Calculated properties

Crystal; System; Functional; Remark; Result
adsorbate-free Cu(111) surface; ordered monolayer of the carboxylic acid C3H6O2 (R-COOH → RCOO* + ½ H2, R = ethyl), molecules packed at 3.64 per nm², 1 to a cell; r²SCAN+rVV10 on rev-vdW-DF2 geometries; not checked against measurements; "reaction energy per molecule (from the uncoated surface and the gas, negative if favourable) -0.91 eV; work function of the uncoated surface 4.95 eV"
bare anatase TiO2(101); ordered monolayer of the phosphonic acid C8H19O3P (R-PO(OH)2 → RPO3H* + H*, R = octyl, H* on a surface anion), 5.17 molecules per nm², 2 per cell; rev-vdW-DF2; "not checked against measurements; protons moved, so the layer isn't quite the equation's product"; "reaction energy per molecule (from the uncoated surface and the gas, negative if favourable) -2.46 eV; reaction energy per area (from the uncoated surface and the gas, negative if favourable) -12.7 eV/nm²"
clean α-Al2O3(0001) surface; ordered monolayer of the carboxylic acid C11H5F17O2 (R-COOH → RCOO* + H*, R = 1H,1H,2H,2H-perfluorodecyl, H* on a surface anion), molecules packed at 3.41 per nm², 2 to a cell; r²SCAN+rVV10 on rev-vdW-DF2 geometries; "not checked against measurements; includes a rearrangement of the surface"; reaction energy per molecule (from the uncoated surface and the gas, negative if favourable) -3.29 eV
bare (001)-oriented monoclinic HfO2 surface; ordered monolayer of the phosphonic acid C6H7O3P (R-PO(OH)2 → RPO3H* + H*, R = phenyl, H* on a surface anion), molecules packed at 3.79 per nm², 2 to a cell; BEEF-vdW on rev-vdW-DF2 geometries; "not checked against measurements; includes a rearrangement of the surface"; reaction energy per molecule (from the uncoated surface and the gas, negative if favourable) -2.73 eV
bare Mo(110); ordered monolayer of the alcohol C18H38O (R-OH → RO* + ½ H2, R = octadecyl), 4.09 molecules per nm², 2 per cell; optB88-vdW on rev-vdW-DF2 geometries; not checked against measurements; reaction energy per molecule (from the uncoated surface and the gas, negative if favourable) -3.80 eV
bare W(110); ordered monolayer of the phosphonic acid C12H27O3P (R-PO(OH)2 → RPO3* + H2, R = dodecyl), 4.04 molecules per nm², 2 per cell; rev-vdW-DF2; not checked against measurements; "reaction energy per molecule (from the uncoated surface and the gas, negative if favourable) -4.31 eV; reaction energy per area (from the uncoated surface and the gas, negative if favourable) -17.4 eV/nm²; work function of the uncoated surface 5.07 eV"
bare monoclinic WO3(001); ordered monolayer of the amine C4H11N (R-NH2 → RNH2*, R = butyl), 3.69 molecules per nm², 2 per cell; BEEF-vdW on rev-vdW-DF2 geometries; not checked against measurements; reaction energy per molecule (from the uncoated surface and the gas, negative if favourable) -1.36 eV